{"compound": "orthorhombic BeGeN2", "space_group": "Pna21", "system": "(010) surface plane", "method": "r2SCAN meta-GGA", "EA (semi-local DFT) [eV]": 2.22, "semi-local DFT ionization potential (IP) [eV]": 6.42}
{"compound": "tetragonal Rb2CdSnTe4", "space_group": "I-42m", "system": "(110) surface plane", "method": "r²SCAN+rVV10", "remark": "about 2.1 eV more on a face of like energy", "EA (semi-local DFT) [eV]": 2.27, "semi-local DFT ionization potential (IP) [eV]": 3.33}
{"compound": "monoclinic Ag2CdSiSe2S2", "space_group": "C2", "system": "(100) surface plane", "method": "r²SCAN+rVV10", "EA (semi-local DFT) [eV]": 4.05, "semi-local DFT ionization potential (IP) [eV]": 5.17}
{"compound": "monoclinic ordered AgAlTe1.5Se0.5", "space_group": "C2", "system": "(110) surface plane", "method": "r²SCAN+rVV10", "EA (semi-local DFT) [eV]": 3.86, "semi-local DFT ionization potential (IP) [eV]": 5.49}
{"compound": "zinc blende AlAs", "space_group": "F-43m", "system": "(110) surface plane", "method": "r²SCAN+rVV10", "EA (semi-local DFT) [eV]": 3.86, "semi-local DFT ionization potential (IP) [eV]": 5.61, "lab value": "AlAs (F-43m): ionisation energy 6 eV; AlAs (zincblende, F-43m): electron affinity 3.5 eV (298 K)"}
{"compound": "fergusonite LaNbO4", "system": "(010) surface plane", "method": "r2SCAN meta-GGA", "EA (semi-local DFT) [eV]": 2.86, "semi-local DFT ionization potential (IP) [eV]": 7.15}
{"compound": "orthorhombic Bi2MoO6", "space_group": "Pca21", "system": "(110) surface plane", "method": "r²SCAN+rVV10", "EA (semi-local DFT) [eV]": 4.16, "semi-local DFT ionization potential (IP) [eV]": 6.46}
{"compound": "rhombohedral Tl2Zr(BO3)2", "space_group": "R-3m", "system": "(0001) surface plane", "method": "r²SCAN+rVV10", "EA (semi-local DFT) [eV]": 1.24, "semi-local DFT ionization potential (IP) [eV]": 5.19}
{"compound": "trigonal RbLiPbF6", "space_group": "P-31c", "system": "(10-10) surface plane", "method": "r²SCAN+rVV10", "EA (semi-local DFT) [eV]": 4.68, "semi-local DFT ionization potential (IP) [eV]": 9.10}
{"compound": "tetragonal BaTe2", "space_group": "I4/mcm", "system": "(112) surface plane", "method": "r²SCAN+rVV10", "EA (semi-local DFT) [eV]": 3.23, "semi-local DFT ionization potential (IP) [eV]": 3.96}
{"compound": "monoclinic CdZn2O3", "space_group": "Cc", "system": "(010) surface plane", "method": "r²SCAN+rVV10", "EA (semi-local DFT) [eV]": 5.30, "semi-local DFT ionization potential (IP) [eV]": 5.81}
{"compound": "tetragonal Bi2O2Se", "space_group": "I4/mmm", "system": "(001) surface plane", "method": "r²SCAN+rVV10", "remark": "about 1.1 eV less on a face of like energy", "EA (semi-local DFT) [eV]": 4.67, "semi-local DFT ionization potential (IP) [eV]": 5.53, "lab value": "Bi2O2Se (I4/mmm): ionisation energy 5.1 eV (n-type, valence band level)"}
{"compound": "orthorhombic Sr3In2P4", "space_group": "Pnnm", "system": "(100) surface plane", "method": "r²SCAN+rVV10", "EA (semi-local DFT) [eV]": 2.47, "semi-local DFT ionization potential (IP) [eV]": 3.45}
{"compound": "monoclinic CuGaTeS", "space_group": "Cc", "system": "(010) surface plane", "method": "r²SCAN+rVV10", "EA (semi-local DFT) [eV]": 4.03, "semi-local DFT ionization potential (IP) [eV]": 4.99}
{"compound": "YVO4", "space_group": "I41/amd", "system": "(100) surface", "method": "r²SCAN+rVV10", "EA (semi-local DFT) [eV]": 4.62, "semi-local DFT ionization potential (IP) [eV]": 7.95}
{"compound": "rhombohedral SrGa2Sb2O7", "space_group": "R32", "system": "(0001) surface plane", "method": "r²SCAN+rVV10", "remark": "about 1.9 eV more on a face of like energy", "EA (semi-local DFT) [eV]": 1.21, "semi-local DFT ionization potential (IP) [eV]": 4.74}
{"compound": "SrCa2Sc6O12", "space_group": "P-3", "system": "(01-11) surface", "method": "r²SCAN+rVV10", "remark": "about 1.9 eV less on a face of like energy; a learned potential puts a cut that couldn't be used 0.46 J/m² lower; the crystal distorts in a learned potential", "EA (semi-local DFT) [eV]": 1.79, "semi-local DFT ionization potential (IP) [eV]": 5.31}
{"compound": "orthorhombic Al8GeO14", "space_group": "Pmc21", "system": "(100) surface plane", "method": "r2SCAN meta-GGA", "remark": "a learned potential puts a cut that couldn't be used 0.81 J/m² lower", "EA (semi-local DFT) [eV]": 3.65, "semi-local DFT ionization potential (IP) [eV]": 6.34}
{"compound": "Ag2HgSnTe2Se2", "space_group": "C2", "system": "(100) surface", "method": "r²SCAN+rVV10", "EA (semi-local DFT) [eV]": 4.85, "semi-local DFT ionization potential (IP) [eV]": 4.97}
{"compound": "double perovskite Ca3WO6", "system": "(001) surface plane", "method": "r2SCAN meta-GGA", "remark": "from the mean of two faces 1.0 eV apart; about 0.8 eV more on a face of like energy", "EA (semi-local DFT) [eV]": 2.17, "semi-local DFT ionization potential (IP) [eV]": 5.81}
{"compound": "CdZnSe2", "space_group": "P-4m2", "system": "(100) surface", "method": "r²SCAN+rVV10", "EA (semi-local DFT) [eV]": 4.60, "semi-local DFT ionization potential (IP) [eV]": 5.89}
{"compound": "trigonal BaCa2MgSi2O8", "space_group": "P-3", "system": "(0001) surface plane", "method": "r2SCAN meta-GGA", "remark": "about 1.7 eV less on a face of like energy", "EA (semi-local DFT) [eV]": 0.11, "semi-local DFT ionization potential (IP) [eV]": 6.13}
{"compound": "rhombohedral Pb3Bi2Te6", "space_group": "R-3m", "system": "(0001) surface plane", "method": "r²SCAN+rVV10", "EA (semi-local DFT) [eV]": 4.34, "semi-local DFT ionization potential (IP) [eV]": 5.18}
{"compound": "orthorhombic Ca4N2S", "space_group": "Cmcm", "system": "(130) surface plane", "method": "r²SCAN+rVV10", "EA (semi-local DFT) [eV]": 1.91, "semi-local DFT ionization potential (IP) [eV]": 3.25}